DFT results

vdW-DF-C09 gives monoclinic Pt2SnTaTe8 in P2/m a calculated band gap of 0.00 eV. GFN1-xTB (tight binding) gives an isolated sheet of ordered W0.5Mo0.5S2 (in-plane strain: +1.5%, biaxial) a calculated band gap of 1.38 eV. SCAN gives trigonal ordered Ta0.5Nb1.5VN3 in P3m1 (under biaxial strain of +1.5% in the (0001) plane, other dimensions fixed) a calculated band gap of 0.00 eV. revPBE gives orthorhombic Si4CGe3 in Amm2 a calculated band gap of 0.00 eV. HSE06 hybrid DFT predicts that zincblende Si0.5Ge0.5 has a calculated band gap of 1.08 eV. As measured, Si0.5Ge0.5 (alloy, amorphous) has an optical gap of 1.45 eV (film, hydrogenated a-Si,Ge:H, about 50 at.% Ge, glow discharge, Tauc plot). HSE06@PBE gives R-Nb2O5 a calculated band gap of 4.08 eV. Experiment gives Nb2O5 (phase not stated) a band gap of 3.4 eV (n-type). GGA-PBEsol predicts that rhombohedral Bi2HfCd in R-3m (lattice parameters set to CdTiBi2 values) has a calculated band gap of 0.00 eV. DFT-LDA gives an isolated sheet of ordered SnS1.5Se0.5 a calculated band gap of 0.83 eV. GGA-PBE predicts that Si has a calculated band gap of 0.61 eV. Experimentally, it has a band gap of 1.12 eV (adamantine, 300 K). HSE06+D3(BJ) gives tetragonal AgO4I in I-42m (-1% isotropic strain within the (001) plane) a calculated band gap of 1.59 eV. When unstrained AgO4I (I41/a) is measured, the band gap is 1.69 eV (direct). GGA-PBEsol predicts that rhombohedral ZnPbSeTe in R3m has a calculated band gap of 0.41 eV. DFT-LDA predicts that hexagonal PbBeN2 in P-6m2 (lattice parameters set to BeGeN2 values) has a calculated band gap of 0.00 eV. GGA-PBE predicts that rhombohedral Cu2Ni2Co in R3m (-0.5% isotropic strain within the (0001) plane) has a calculated band gap of 0.00 eV. GGA-PBEsol predicts that LiCuIn2Te4 in I-4 (+3% biaxial strain in the (001) plane, other dimensions held) has a calculated band gap of 0.44 eV. PBE0@PBE predicts that rhombohedral LuCsS2 in R-3m has a calculated band gap of 3.70 eV. GGA-PBEsol gives tetragonal ordered Mg0.5Zn0.25Cd0.25O in P-4m2 (+2% strain along the [110] axis, no transverse cell relaxation) a calculated band gap of 1.26 eV.